First-principles data

Within PBEsol, a Ni atom occupying an Al lattice site (Ni(Al)) (next to 9 Al and 3 Mo) in rhombohedral MoAl₅ [R3̄c, No. 167] (1 in 40) (remark: doubtful) is found to have a ΔE_sub of -0.3 eV.